First-principles data

| formula | space group | method | Fe magnetic moment [Bohr magnetons] | μ_Cm [Bohr magnetons] | O magnetic moment [Bohr magnetons] |
|---|---|---|---|---|---|
| KSrFeCmO6 | F-43m | r2SCAN+U | 3.65 | 4.85 | -0.07 |